formula, case, method, remark, dissociation energy at 0 K [eV]
the gas-phase dissociation nacnac⁻ → CH3NC(CH3)CHC(CH3)NCH2 + H⁻, "parent molecule: the neutral radical of the N,N'-dimethyl-2,4-pentanediiminato ligand", ωB97M-V//ωB97X-D3(BJ), not checked against measurements, 3.00
gas-phase dissociation SnCl3(NEtMe)⁻ → SnCl3 + NEtMe⁻, -, ωB97M-V//ωB97X-D3(BJ), not checked against measurements, 3.87
splitting of AlCl(PH₃)⁺ in vacuum into neutral AlCl and the PH₃ cation, -, ωB97M-V//ωB97X-D3(BJ), not checked against measurements, 2.20
Si(SiH₃)Cl₃⁺ → Cl⁺ + Si(SiH₃)Cl₂ in the gas phase, -, ωB97M-V//ωB97X-D3(BJ), not checked against measurements, 7.90
the gas-phase dissociation HfCl3(NEtMe)⁺ → HfCl2(NEtMe) + Cl⁺, -, ωB97M-V//ωB97X-D3(BJ), not checked against measurements, 9.89
SiHFBr⁻(g) → SiHF(g) + Br⁻(g), -, ωB97M-V//ωB97X-D3(BJ), not checked against measurements, 1.55
the gas-phase dissociation GeH(OMe)⁻ → GeH⁻ + OCH3, -, ωB97M-V//ωB97X-D3(BJ), not checked against measurements, 3.23
dissociation of CCl₂BrI⁻ into CCl₂Br⁻ and I in the gas phase, -, ωB97M-V//ωB97X-D3(BJ), not checked against measurements, 1.22